Computed values

| compound | space group | case | theory | remark | electron effective mass m* [m_0] |
|---|---|---|---|---|---|
| GaS | R-3m | +2.4% uniaxial strain along [11-20], other dimensions held | r2SCAN+D3(BJ) | doubtful | 0.22 |